When a (10-10)-oriented Au5CuSn6 surface (P-3m1, no. 164) (7.6 Å film) is calculated with optB88-vdW (remark: doubtful: it includes the strain energy of another functional's geometry), the γ_surf is 0.88 J m-2.

We ran SevenNet-0 (machine-learned potential) on a (11-20)-oriented MgCdSTe surface (R3m, no. 160) (4.3 Å film) and found that its γ_surf is 0.21 J m-2.

We ran DFT (PBEsol) on a (11-20)-oriented TiHfCN surface (R3m, no. 160) (7.8 Å film) and found that its γ_surf is 3.35 J m-2.

We ran DFT (PBE) on a (100)-oriented PtCuAl4 surface (I422, no. 97) (6.1 Å film) and found that its γ_surf is 1.31 J m-2.

When the (11-20) surface of MnBi (P63/mmc) (6.2 Å film) is calculated with DFT (PBEsol) (remark: doubtful: it includes the strain energy of another functional's geometry), the γ_surf is 1.06 J m-2.

When a (100)-oriented TiMoN surface (I-4m2, no. 119) (4.2 Å film) is calculated with PET-OMAD-S (machine-learned potential), the γ_surf is 1.88 J m-2.

We ran PBEsol+D3 on the (100) surface of Hg5Se4Te (I-4m2) (8.8 Å film) and found that its γ_surf is 0.36 J m-2.

When the (11-20) surface of PdAuCuSn2 (P3m1) (6.7 Å film) is calculated with DFT (r2SCAN), the γ_surf is 0.75 J m-2.

When a (100)-oriented ordered Sc0.6Al0.4N surface (C2/m, no. 12) (13.2 Å film) is calculated with DFT (PBE) (remark: doubtful: it includes the strain energy of another functional's geometry), the γ_surf is 2.90 J m-2.

We ran DFT (PBE) on a (111)-oriented Ag surface (Fm-3m, no. 225) (14.4 Å film) (remark: doubtful) and found that its γ_surf is 0.71 J m-2. In experiments on Ag (Fm-3m), the mean surface energy is 1.13 J/m² (solid-vapor interface).

We ran WC on a (010)-oriented Sr3As4 surface (Fdd2, no. 43) (8.9 Å film) (remark: doubtful: it includes the strain energy of another functional's geometry) and found that its γ_surf is 0.54 J m-2.

When a (11-20)-oriented LuCuNI surface (P3m1, no. 156) (7.4 Å film) is calculated with DFT (PBEsol), the γ_surf is 0.70 J m-2.

We ran DFT (PBE) on a (001)-oriented SC16 GaAs surface (10.6 Å film) and found that its γ_surf is 0.40 J m-2. As measured, GaAs (F-43m) has a surface energy of 0.76 J/m² ((110) face, fracture surface energy).

We ran AM05 on a (110)-oriented rock-salt ZrN surface (9.6 Å film) (remark: doubtful: it includes the strain energy of another functional's geometry) and found that its γ_surf is 2.85 J m-2.

When a (110)-oriented RuNiAl2 surface (P4/mmm, no. 123) (6.3 Å film) is calculated with vdW-DF-cx (remark: doubtful: it includes the strain energy of another functional's geometry), the γ_surf is 2.43 J m-2.

We ran DFT (PBEsol) on the (010) surface of Nb2WMo (Cmmm) (6.8 Å film) and found that its γ_surf is 2.94 J m-2.